First-principles data

* Sc3In3Ga2N8 (P2/m): PET-OMat-S (machine-learned potential) volume 12 Å³ per atom
* AlB2PAs2 (Imm2), +1.2% uniaxial deformation along [010]: DFT-r2SCAN energy relative to the unstrained cell 1.585 meV/atom, uniaxial stress, positive in tension 2.709 GPa